Computed values

[r2SCAN+rVV10+SOC] cubic SrCl2(111) slab, 8.0 Å film: ionisation energy = 7.58 eV
[DFT (PBEsol)] orthorhombic Al2GaBNP3 (Amm2), carbon substitutional on nitrogen, 1 in 4: a-axis length = 3.409 Å, b-axis length = 7.116 Å, unit-cell edge length c = 10.25 Å, mean dopant-site bond length (CN = 4) = 1.963 Å, volumetric strain based on volume per atom = 0.148 %
[PET-OMat-S+D3(BJ) (machine-learned potential)] orthorhombic CsKAg2TiTe4 (Pma2): compression modulus = 23 GPa
[DFT (PBEsol)] cubic TiNbCo4 (F-43m), tantalum substitutional on niobium, 1 in 4: mean density of states in a window of roughly ±0.4 eV centred on EF = 1.436 states/eV per atom, spin polarisation of the electronic states near the Fermi level = -7.42 %
[PET-OMat-S+D3(BJ) (machine-learned potential)] monoclinic Al2In2P2AsSb (Pm): VRH shear modulus G = 30.29 GPa, Young's modulus (Voigt–Reuss–Hill average) = 78.19 GPa, highest Gamma-point phonon wavenumber of the calculated cell = 407.9 cm-1, excess enthalpy over a mechanical mixture of Pm In4P2AsSb and Pm Al4P2AsSb = 12.84 meV atom⁻¹, ν_VRH = 0.291, empirical Vickers hardness estimate = 4.574 GPa
[r2SCAN meta-GGA] CuO, (101) film, about 8 Å thick, with S for the outermost O (remark: doubtful): E_vac − EF = 5.47 eV
[MACE-MPA-0 (machine-learned potential)] tetragonal NaLuO2 (I41/amd): compression modulus = 101 GPa
[DFT (PBE)] hexagonal Ti3B2Si (P63/mmc), nitrogen substitutional on boron, 25% N: mean density of states in a window of roughly ±0.4 eV centred on EF = 0.480 states/eV per atom